otherwise clean (110)-oriented GaAs surface, reaction CH3* + H* → CH4(g) (recombinative desorption) at two top atoms that face each other across a trough (Ga-CH3 and As-H), 1.35 nm² cell by HSE06-D3(BJ)//r2SCAN+rVV10 (remark: r2SCAN+rVV10 missed its lab check on barriers) → activation barrier 1.17 eV, reverse barrier (from the adsorbed products) 1.93 eV
clean (111) surface of nickel, etch step HF(g) → F (on 3 Ni) + H (on 3 Ni) (HF breaking its H-F bond), 0.83 nm² cell by rev-vdW-DF2//r2SCAN+rVV10 (remark: not checked against measurements) → activation barrier (from the adsorbed state) 0.51 eV, transition-state energy (relative to the separated reactants) 0.39 eV, reverse barrier 1.03 eV, overall barrier (largest rise from any state to a later one) 0.51 eV
clean α-MoO3(010), ligand transfer O* + POCl3 → O-POCl2* + Cl*, which hands Cl to a top Mo atom (originally bonded to 6 O), 1.29 nm² cell by r2SCAN+rVV10 (remark: not checked against measurements; the slab may be too thin) → activation barrier (from the adsorbed state) 2.15 eV, transition-state energy (relative to the separated reactants) 1.62 eV, reverse barrier 1.44 eV, overall barrier (largest rise from any state to a later one) 2.15 eV
otherwise Cl-terminated Si(001)-(2×1), reaction Si3H8(g) → Si3H7* + H* (dissociative adsorption) at the two atoms of one dimer (bare Si and bare Si), 2.36 nm² cell by HSE06-D3(BJ)//r2SCAN+rVV10 with a ωB97M-V cluster correction (remark: r2SCAN+rVV10 missed its lab check on barriers) → activation barrier (from the adsorbed state) 0.36 eV, transition-state energy (relative to the separated reactants) -0.47 eV, reverse barrier 2.11 eV, overall barrier (largest rise from any state to a later one) 0.36 eV
InF3(01-12) surface, ligand transfer F* + AlCl3 → Cl* + AlFCl2, which hands Cl to a top In atom (originally bonded to 6 F), 1.17 nm² cell by HSE06-D3(BJ)//r2SCAN+rVV10 (remark: r2SCAN+rVV10 missed its lab check on barriers; a higher saddle may lie on the way; a lower path may exist) → activation barrier (from the adsorbed state) 0.65 eV, transition-state energy (relative to the separated reactants) -1.77 eV, reverse barrier (from the adsorbed products) 0.17 eV
clean β-Si3N4(0001), etch step CF4(g) → CF2 (on 1 N) + 2 F (each on 1 Si), with the surface's Si-N formed (CF4 breaking its C-F bond), 1.50 nm² cell by RPBE//r2SCAN+rVV10 (remark: not checked against measurements; the surface is metastable, as it has a lower form) → activation barrier (from the adsorbed state) 0.41 eV, transition-state energy (relative to the separated reactants) 0.73 eV, reverse barrier 4.45 eV, overall barrier (largest rise from any state to a later one) 0.73 eV
adsorbate-free Au(111), reaction H2 → H* + H* (dissociative adsorption), 1.16 nm² cell by rev-vdW-DF2//r2SCAN+rVV10 (remark: r2SCAN+rVV10 missed its lab check on barriers) → activation barrier (from the adsorbed state) 0.95 eV, transition-state energy (relative to the separated reactants) 0.91 eV, reverse barrier 0.57 eV, overall barrier (largest rise from any state to a later one) 0.95 eV
bare Si(001)-(2×1) surface, biaxial strain +3.0%, reaction In (second layer) + Si (top layer) → In (top layer) + Si (second layer) (direct exchange between the top two layers; the two bonded atoms swap places directly, with no adatom or vacancy to help), 2.51 nm² cell by RPBE//r2SCAN+rVV10 (remark: not checked against measurements; a bare dimer is flat rather than buckled in some state; its electronic state is in doubt; on this stretched face a flat dimer may be lower) → activation barrier 0.83 eV, reverse barrier 1.50 eV
Ge(110):H (1 H per top Ge), etch step F2(g) → F (on a further Ge) + F (on a further H), with the surface's Ge-Ge and Ge-H parted, which frees HF, with the surface's Ge-Ge formed (the first reaction of F2 near the Ge-Ge back bond of (*Ge)(*GeH)GeF2; once the site has reacted with 1 HF), 1.36 nm² cell by HSE06-D3(BJ)//r2SCAN+rVV10 (remark: r2SCAN+rVV10 missed its lab check on barriers; another bond may react more easily; its electronic state is in doubt; the saddle may be that of another motion) → activation barrier (from the adsorbed state) 0.01 eV, transition-state energy (relative to the separated reactants) -0.05 eV, reverse barrier 5.23 eV, overall barrier (largest rise from any state to a later one) 0.01 eV
adsorbate-free Al(111), reaction SiCl4 → SiCl3* + Cl* (dissociative adsorption), 1.10 nm² cell by r2SCAN+rVV10 (remark: this method missed its lab check on barriers) → activation barrier (from the adsorbed state) 0.92 eV, transition-state energy (relative to the separated reactants) 0.56 eV, reverse barrier 1.57 eV, overall barrier (largest rise from any state to a later one) 0.92 eV
a-SiO_x with x = 1.5 (simulation cell: Si44O66), reaction Si-O + H2 → Si-H + H-O of one molecule with one Si-O bond, at the bond with the lowest transition state found by r2SCAN on r2SCAN+rVV10 geometries (remark: barely checked against measurements; the glass is a bond-switching model; probably about 0.2 eV too low, to judge by coupled cluster on molecules) → activation barrier (from the molecule's lowest state beside the bond) 1.96 eV
3C-SiC(001) (2×1), H-covered apart from the site, reaction H(g) + Cl* → HCl(g) (abstraction by a radical) at a surface Si atom, a neighbouring Si bears H, 1.52 nm² cell by HSE06-D3(BJ)//r2SCAN+rVV10 (remark: r2SCAN+rVV10 missed its lab check on barriers) → activation barrier (from the adsorbed state) 0.53 eV, transition-state energy (relative to the separated reactants) 0.49 eV, reverse barrier (from the adsorbed products) 0.57 eV, overall barrier (largest rise from any state to a later one, desorption included) 0.53 eV